Calculated properties

According to r2SCAN, PaPt2AlSi in P4/nmm has an E_f of -1.1 eV per atom.

At the r2SCAN level, monoclinic CsAgBr₃ in C2/m shows an E_f of -1.1 eV per atom.

At the r2SCAN level, monoclinic LiAgSe in C2/m shows an E_f of -0.8 eV per atom.

At the r2SCAN+U level, monoclinic Co₃PdF₁₂ in C2/c shows an E_f of -2.0 eV per atom.

According to PBE, orthorhombic KTcCuH₉ in Amm2 has an E_f of -0.1 eV per atom.

At the r2SCAN level, orthorhombic Ta₅Ni₂Ge in Fmmm (NM calculation) shows an E_f of -0.3 eV per atom.

According to r2SCAN, cubic LiY₂Pt in Fm-3m has an E_f of -0.7 eV per atom.

At the r2SCAN level, Rb in Im-3m shows an E_f of 0.0 eV per atom.

At the PBE+U level, rhombohedral Ac₂NiMnO₆ in R-3 shows an E_f of -2.7 eV per atom.

At the LDA level, Bi2ZnO6 in P42/mnm shows an E_f of -1.2 eV per atom.

According to r2SCAN, monoclinic dilithium metasilicate in C2/c has an E_f of -2.6 eV per atom. Experimentally, Li2SiO3 (Cmc21) has a formation enthalpy of -1648.1 kJ/mol (298 K).

According to r2SCAN+rVV10, SrLaF5 in P4/mmm has an E_f of -4.3 eV per atom.